Calculated properties

PBE gives Ba2ZrTiO6 in P4mm (started as Cm) an energy relative to the P4mm structure of 0.00 meV/atom.
LDA predicts that rhombohedral barium titanium oxide has an energy relative to the P4mm structure of -0.35 meV/atom.